Calculated properties

With r²SCAN, we obtain for N on O's site next to N on O's site in wurtzite ZnO in P63mc (charge -1, Cs symmetry, atom: the defect's N with the longer distance to its nearest Zn, with 4 Zn as neighbours) a single-atom (Einstein) wavenumber (stiffest axis, with all other atoms held) of 567 cm-1, a single-atom (Einstein) wavenumber (middle axis, with all other atoms held) of 545 cm-1 and a single-atom (Einstein) wavenumber (softest axis, with all other atoms held) of 522 cm-1.
With ωB97M-V/C-PCM//B3LYP-D4, we obtain for Si-H oxidation of SiH(OH)2-H by H2O2(aq) (3 additional explicit water molecules, 1 M etchant, single-step oxidation) (remark: this method missed its lab check) a Gibbs energy of the reactant complex relative to the separated reactants (25 °C) of 20.2 kJ/mol, a Gibbs energy of the transition state relative to the separated reactants (Si-O forms, H-O forms, Si-H breaks and O-O breaks, 25 °C) of 127.4 kJ/mol and a Gibbs energy of the product complex relative to the separated reactants (25 °C) of -441.2 kJ/mol.
With HSE06, we obtain for a pair made of boron on the nitrogen site and aluminum incorporated on the boron sublattice (BN–AlB) in h-boron nitride in P63/mmc, #194 (at the measured lattice, charge -1, spin 1/2, about Cs symmetry, nucleus: Al with 3 N at 1.77 to 2.05 Å and 1 B at 1.91 Å, part of the defect, 1.91 Å from the atom with the most spin) a quadrupole coupling eQVzz/h of ²⁷Al of 20.0 MHz, a field-gradient asymmetry η of 0.20, a net spin on the atom (in its Voronoi cell) of 0.122 electrons, a net s spin on the atom (in its PAW sphere) of 0.031 electrons, a net p spin on the atom (in its PAW sphere) of 0.057 electrons and a net d spin on the atom (in its PAW sphere) of 0.011 electrons.
Calculations on an additional S atom in a-Ti35Al15N50 (in one cell, at the highest saddle of the easiest endless path, with nearby atoms Ti 2.33, Ti 2.41, Ti 2.43, Ti 2.60, N 2.61, N 2.66, Ti 2.96 Å away, without zero-point energy) with RPBE on rescaled r2SCAN geometries (remark: not checked against measurements; a site's energy may be too low, if the glass itself settled; the glass itself settled at a saddle, which makes this unsure; a most stable site has a host atom moved to another place, and a lower one may have been missed; for H in metallic glasses such barriers are mostly above the measured ones; a learned potential made the glass) yield an activation energy of diffusion of 4.40 eV.
With HSE06 ΔSCF on r2SCAN+rVV10 geometries, we obtain for an O atom (in F4HMoO; bonded to H and Mo, and to Ga of the surface) of the adsorbed product of the step O-MoF5* + H2O → O-MoF4(OH)* + HF (earlier: MoF6 binds at O-H and loses F as HF) on am-InGaZnO4 with a surface OH concentration of 6.9 per nm² (areal coverage of 0.86 per square nanometer) (remark: not checked against measurements; one small patch, and a learned potential made the glass; the surface is metastable, as it has a lower form; the product may have lower forms) a core-level O 1s binding-energy shift (relative to O bonded to 2 H in gaseous H2O) of -2.38 eV.
With HSE06, we obtain for hydrogen interstitial (H_i) in amorphous In-Ti oxide with In:Ti = 5:1 (EF = E_CBM, μ = ½E(H2)) (remark: a learned potential made the glass; not checked against measurements; single trapped electrons weren't searched, and may be lower in hybrids) a standard deviation over sites of the formation energy (charge +1) of 0.28 eV and a standard deviation over sites of the formation energy (charge -1, counting only the hydride at -1) of 0.28 eV.
Calculations on vacancy-mediated migration of cadmium in cubic gold in Fm-3m, #225 (on the Au sublattice, in a pair with one Au vacancy) with PBEsol on r2SCAN geometries (remark: not checked against measurements) yield a migration barrier (in all three dimensions) of 0.64 eV, a top of the highest hop in which the guest moves (above the lowest guest-vacancy pair) of 0.49 eV and a solute-vacancy binding energy (positive if they attract) of 0.02 eV.
Calculations on a pair made of a hydrogen interstitial and gallium incorporated on the magnesium sublattice (H_i–Ga_Mg) in B1 magnesium oxide (charge 0, atom: O with 1 Ga at 1.93 Å and 5 Mg at 2.14 to 2.20 Å, 1.9 Å from the defect) with PBEsol ΔSCF on r2SCAN geometries (remark: such values missed their lab check) yield a core-level O 1s binding-energy shift (relative to the perfect crystal) of 0.64 eV.
With r²SCAN, we obtain for wurtzite GaN with Gd on 33.3% of the cation sites ((0001) film at -3% biaxial strain, one quasi-random Ga32Gd16N48 cell, lowest unconstrained path found for polarization reversal in 48 formula units) (remark: not checked against measurements) a switching barrier of 39.3 meV per formula unit.
With r2SCAN+rVV10, we obtain for SiH3(NMe2) adsorbed on fluorinated anatase TiO2(001), with 4.7 terminal F per nm² (coverage 0.78 per nm², intact) (remark: not checked against measurements; the real surface's reconstruction is left out) an adsorption energy (negative if bound) of -1.43 eV.
With r²SCAN, we obtain for an O atom (of a hydroxyl; neighbours In at 2.08 Å (which has 6 O), In at 2.13 Å (6 O), Zn at 2.15 Å (5 O); H at 1.005 Å; 1.01 Å from the defect) at interstitial H (charge +1; as a hydroxyl; nearest metals In at 2.5 Å, Ga at 2.5 Å, In at 2.6 Å, In at 2.7 Å and Zn at 2.8 Å) in a-InGaZnO (In:Ga:Zn = 3:1:2) (remark: such values missed their lab check; a learned potential made the glass) a quadrupole coupling C_Q of ¹⁷O of -4.28 MHz and a field-gradient asymmetry η of 0.60.
Calculations on a Zn atom (bonded to 4 O; 3.52 Å from the defect) at an O vacancy holding two H (charge +2; as one H on metal and a hydroxyl; the missing O was bonded to 4 Zn; nearest metals Zn at 1.9 Å, Zn at 2.0 Å, Zn at 2.2 Å, Zn at 2.4 Å and Zn at 2.7 Å) in amorphous In-Zn oxide (In:Zn = 1:5) with HSE06 on r2SCAN geometries (remark: such values missed their lab check; a learned potential made the glass) yield a quadrupole coupling C_Q of ⁶⁷Zn of 18.0 MHz.
Calculations on N on O's site next to a vacancy of O in β-Ga2O3 in C2/m (on the O site with 3 Ga neighbours at a mean 1.91 Å and the O site with 4 Ga neighbours at a mean 2.01 Å, net spin 1 μB at charge 0 and 0 μB at charge -1, in a metastable form at charge -1) with DD-r2SCAN (remark: one charge is never the lowest (negative U); such values missed their lab check) yield a vertical emission energy if radiative (electron capture at charge 0) of 0.17 eV and a vertical photoionization energy (electron release from charge -1) of 2.70 eV.
With RPBE//rev-vdW-DF2, we obtain for the reaction SiH2I2* → SiHI2* + H* on Si-terminated tetragonal WSi2(112) precovered with 6.4 Br per nm² (1.24 nm² cell) (remark: the surface itself rearranges; the layer has a lower arrangement that the search missed; the layer rearranges into a higher form than its reference, and a lower one may exist; the reactant is unbound in this method, so this means little) an activation barrier from the adsorbed reactant of 2.85 eV.
With r2SCAN ΔSCF, we obtain for the O atom (of those within 4 Å) whose 1s level changes most at an O vacancy (charge 0) in a-InGaZnO (In:Ga:Zn = 4:2:3) (remark: not checked against measurements; a learned potential made the glass; some sites may ionize in a larger cell; some sites include a lasting rearrangement of the glass) a core-level O 1s binding-energy shift (relative to its element's mean in the defect-free film, mean over the 4 sites where it's bonded to 1 In, 1 Ga and 1 Zn) of -0.43 eV.
Calculations on the reaction Al(CH3)3(g) → Al(CH3)2* + CH3* (dissociative adsorption; Al(CH3)2 goes to the N rest atom and CH3 to the Al adatom) at an adatom and the nearest rest atom (bare Al and bare N) on clean AlN(000-1)-2×2 with Al adatoms (1.00 nm² cell) with RPBE//r2SCAN+rVV10 (remark: r2SCAN+rVV10 missed its lab check on barriers) yield an activation barrier (from the adsorbed state) of 0.10 eV and a transition-state energy (relative to the separated reactants) of -1.97 eV.
With HISS, we obtain for interstitial C in C in Fd-3m (net spin 1 μB at charge -1 and 0 μB at charge -2, in a metastable form at charge -1) (remark: such values missed their lab check) a relaxation energy (charge -1, from the geometry of charge -2) of 0.08 eV, a Huang Rhys factor (charge -1, from the geometry of charge -2) of 0.85, an effective phonon energy (charge -1, along the -1/-2 configuration coordinate) of 92 meV, a relaxation energy (charge -2, from the geometry of charge -1) of 0.08 eV, a Huang Rhys factor (charge -2, from the geometry of charge -1) of 0.83 and an effective phonon energy (charge -2, along the -1/-2 configuration coordinate) of 92 meV.
Calculations on a pair made of a fluorine interstitial and boron incorporated on the silicon sublattice (F_i–B_Si) in 4H-silicon carbide (4H polytype, charge -1, spin 1/2, on the quasi-cubic site of Si, about C1 symmetry, nucleus: Si with 4 C at 1.83 to 1.89 Å, 4.29 Å from the atom with the most spin) with HSE06 (remark: this charge is never the stable one; the isotropic part lacks core polarization) yield an isotropic ²⁹Si hyperfine coupling a of -28.7 MHz and an axial ²⁹Si hyperfine coupling b (A∥ = a + 2b) of -3.10 MHz.
With HSE06, we obtain for a molybdenum interstitial (Mo_i) in cubic ordered Ga0.875Al0.125As in F-43m, #216 (ordered alloy) a distance from the Mo atom to its nearest neighbour, Ga (charge +2) of 2.57 Å, a distance from the Mo atom to its nearest neighbour, Ga (charge +1) of 2.54 Å and a distance from the Mo atom to its nearest neighbour, Ga (charge 0) of 2.53 Å.
With LAK on r2SCAN geometries, we obtain for a Zn atom (bonded to 4 O; 3.60 Å from the defect) at interstitial H (charge +1; as a hydroxyl; nearest metals Zn at 2.4 Å, Ga at 2.4 Å, Zn at 2.5 Å, Zn at 2.7 Å and Ga at 2.9 Å) in a-GaZnO (Ga:Zn = 1:2) (remark: such values missed their lab check; a learned potential made the glass) a quadrupole coupling C_Q of ⁶⁷Zn of 25.0 MHz.
With PBEsol on rescaled r2SCAN geometries, we obtain for He_i migration in orthorhombic iridium monosilicide in Pnma, #62 (pathway passes through substitutional He on the Si site, with the Si atom kicked out) (remark: not checked against measurements; one hop wasn't confirmed by a DFT saddle, so a barrier may be higher) a migration barrier for diffusion in three dimensions (without zero-point energy) of 1.74 eV and a migration barrier for diffusion in three dimensions (with zero-point energy from r2SCAN) of 1.69 eV.
With HSE06, we obtain for interstitial Zn in diamond-cubic Ge in Fd-3m (at the measured lattice, charge +1, spin 1/2, about Td symmetry, nucleus: Ge with 4 Ge at 2.45 to 2.51 Å and 1 Zn at 2.87 Å, 2.87 Å from the atom with the most spin, mean of 6 alike) (remark: probably depends on the cell's size; the isotropic part lacks core polarization) a principal ⁷³Ge hyperfine value (smallest in size) of -12.1 MHz, a principal ⁷³Ge hyperfine value (middle in size) of -12.4 MHz and a principal ⁷³Ge hyperfine value (largest in size) of -12.7 MHz.
Calculations on the dissociation of MoCl5* into MoCl4* and Cl* on the Si-terminated (112) surface of tetragonal MoSi2 precovered with 4.8 Cl atoms/nm² (1.24 nm² surface supercell) with harmonic transition-state theory on RPBE//rev-vdW-DF2 (remark: the surface itself rearranges; the layer rearranges into a higher form than its reference, and a lower one may exist; it may split as it lands; may be too fast, as any rise to the separated fragments isn't counted; the reactant is unbound in this method, so this means little) yield a log10 of the forward rate constant in s⁻¹ (200 °C) of 7.7, a log10 of the forward rate constant in s⁻¹ (300 °C) of 8.6 and a log10 of the forward rate constant in s⁻¹ (400 °C) of 9.3.
Calculations on H at a subsurface interstitial site of Rh(100) (most favorable subsurface site in the 2.15–4.3 Å depth range for the most weakly adsorbed atom at a coverage of 15.5 H atoms per nm² (9 per supercell), the rest left on the surface) with RPBE on rescaled rev-vdW-DF2 geometries (remark: the same calculation in rev-vdW-DF2 missed its lab check on pure metals) yield an energy relative to H on the surface of 0.50 eV.
With r²SCAN, we obtain for Co interstitial in a-SrTiO3 (charge q = +2, average of all cells) (remark: a learned potential made the glass) a Bader charge of Co (at the start of migration) of 1.26 e, a net spin moment (at the start of migration) of 3 μB, a distance from Co to its nearest atom (at the start of migration) of 1.92 Å and a strain energy of the glass (at the start of migration) of 2.53 eV.
Calculations on an α-In2Se3-type monolayer of AlInS2Se (S-Al-Se-In-S from the bottom) (the polar form is the one with its fourfold metal below, in a form that is polar, but stacked as AbBaC, on the polar form's lattice) with r²SCAN (remark: not checked against measurements) yield an energy relative to the polar form of -12.54 meV per 5-atom cell.
Calculations on acid hydrolysis of the Si–O bond in Si(OH)3-OGa(OH)2(H2O) (gallium silicate cluster model) with H3O⁺ in aqueous solution (1 M etchant, 3 more waters treated explicitly, associative channel) with r2SCAN-D4/SMD//B3LYP-D4 (remark: this method missed its lab check; includes the metal's uptake of water; the metal may hold too few waters; forms with a further bridge, which can be much lower, were left out) yield a Gibbs energy of the second intermediate relative to the separated reactants (adduct, 25 °C) of 17.3 kJ/mol, a Gibbs energy of the third transition state relative to the separated reactants (Si-O breaks, 25 °C) of 33.7 kJ/mol and a Gibbs energy of the product complex relative to the separated reactants (25 °C) of -4.9 kJ/mol.
Calculations on the recoil ejection of I from the surface of initially clean Cu(111) with 1.5 I atoms added per nm² (3.231 eV I recoil perpendicular to and away from the surface, outermost site, 3 I–Cu surface bonds, cell area 0.66 nm², 0 K, one run) with r2SCAN molecular dynamics yield a gain in potential energy (at 24.49 fs) of 0.50 eV, a gain in potential energy (at 53.04 fs) of 1.28 eV, a gain in potential energy (at 87.46 fs) of 1.98 eV, a gain in potential energy (at 123.33 fs) of 2.39 eV and a gain in potential energy (at 177.14 fs) of 2.62 eV.
Calculations on an O vacancy near the interface of amorphous SiO2 on monolayer MoS2 (7.5 Å into the amorphous SiO2 from interface 1, at a site bonded to 2 Si) with TASK (remark: one site in one model; a metastable level in HSE06; includes a wider rearrangement of the stack; not converged with the cell's size; the same calculation in HSE06 missed its lab check) yield a transition level above valence band of monolayer MoS2 (+2/+1) of 1.26 eV.
With LC-ωPBE-D3(BJ)/SMD//B3LYP-D4, we obtain for aqueous Nb-O scission with HF2⁻ as the etching species (NbO(OH)2-ONbO(OH)2 cluster for Nb2O5) (microsolvated by 3 extra waters, 1 mol/L etchant, metal binds the entering ligand first) (remark: this method missed its lab check; the change with temperature is unreliable; rough, as its top isn't a saddle; the metal has fewer neighbors than in many solids, so may react far more easily than its film; the metal may hold too few waters; ωB97M-V's barriers on metals are below measured ones; forms with a further bridge, which can be much lower, were left out) a log10 of the Eyring rate per bond in s⁻¹ (80 °C, 1 mol/L of etchant) of 5.6.
With PW6B95-D3(BJ)//ωB97X-D3(BJ), we obtain for the gas-phase ligand exchange TaCp(CO)4 + AlCl3 → TaCl(CO)4 + AlCpCl2 (remark: not checked against measurements) a transition-state enthalpy at 298 K (relative to the separated reactants, singlet path, step 1 of 2) of 55.8 kJ/mol.
Calculations on an O atom (in CH4InO; bonded to H and In; accepting an H bond from O) of the adsorbed product of the step O-InMe2* + H2O → O-InMe(OH)* + CH4 (earlier: InMe3 binds at O-H and loses Me as CH4) on bixbyite-phase In2O3(111) after hydroxylation, with 3.4 OH/nm² in bridging positions (areal coverage of 0.56 per square nanometer) with r2SCAN ΔSCF on r2SCAN+rVV10 geometries (remark: not checked against measurements; the product may have lower forms) yield a core-level O 1s binding-energy shift (relative to O bonded to 2 H in gaseous H2O) of -4.06 eV, an initial-state part of the O 1s shift (relative to O bonded to 2 H in gaseous H2O) of -1.01 eV and a final-state (screening) part of the O 1s shift (relative to O bonded to 2 H in gaseous H2O) of -3.05 eV.